First-principles data

Mn2Fe4GeGa in Amm2
functional: HSE06 hybrid DFT
theoretical bandgap: 0.00 eV

orthorhombic Sn₂PbCaO₆ in Amm2, #38, neutral O vacancy (V_O) (site 2 of 4), supercell size: 30 atoms, reference: pure elements
functional: DFT-LDA
remark: doubtful: it includes the strain energy of another functional's geometry
formation energy E_f: 3.61 eV

tetragonal ZnK₃F₆ in I4/m, #87
functional: HSE06 hybrid DFT
N(E) within ~0.4 eV of EF: 0.519 states/eV per atom

RuCuAl2 in Fm-3m, (110) surface, 8.4 Å film
functional: r2SCAN meta-GGA
average nearest-neighbor distance: 2.520 Å
distance between the top and bottom atomic planes of the slab: 6.458 Å
smallest interatomic separation: 2.478 Å

tetragonal PtRh₂Ru in I4̄m2, #119, (100) slab, film thickness 7.6 Å
functional: TM
N(E) within ~0.2 eV of EF: 1.732 states/eV per atom

triclinic As₉Se₂S₄ in P1̄, #2
functional: MS-B86bl
N(E) within ~0.4 eV of EF: 0.385 states/eV per atom

trigonal Al₃CuNiPt in P3m1, #156, neutral antisite Cu on the Pt sublattice (Cu_Pt), 36 atoms/cell
functional: r2SCAN meta-GGA
average displacement of first-nearest-neighbor atoms away from the defect site: -0.034 Å
maximum change in position of a host atom: 0.039 Å

VMnIrNi in Pmmm
functional: DFT (PBEsol)
remark: doubtful
lattice constant a: 3.578 Å
b lattice parameter: 3.658 Å
length of lattice vector c: 3.671 Å